Computed values

formula; case; method; remark; result
SiH2I2(ads) → SiHI2(ads) + H(ads) on WSi2(112) (tetragonal, Si termination, F precoverage 14.5 nm⁻²); 1.24 nm² cell; harmonic transition-state theory on r²SCAN+rVV10//rev-vdW-DF2; "the same calculation in rev-vdW-DF2 missed its lab check on clean surfaces' barriers; the surface itself rearranges; the layer rearranges into a lower form than its reference; the layer has a lower arrangement that the search missed; counts from the reactant's rearranged layer; may include a further rebuilding of the surface; only an estimate, as no saddle converged"; "200 °C forward rate constant, log10(k/s⁻¹) -4.1; 300 °C forward rate constant, log10(k/s⁻¹) -1.1; 400 °C forward rate constant, log10(k/s⁻¹) 1.1"
reaction MoBr* + H* → Mo* + HBr* on Si-terminated hexagonal MoSi2(10-11); -; harmonic transition-state theory on r²SCAN+rVV10//rev-vdW-DF2; "the same calculation in rev-vdW-DF2 missed its lab check on barriers; the saddle is mainly another motion than the bond's breaking"; "log10 k_fwd (s⁻¹ per site, unit coverages) at 200 °C -15.0; log10 k_fwd (s⁻¹ per site, unit coverages) at 300 °C -9.7; log10 k_fwd (s⁻¹ per site, unit coverages) at 400 °C -6.0; 300 °C reverse rate constant per site at unit coverages, log10(k/s⁻¹) 13.1"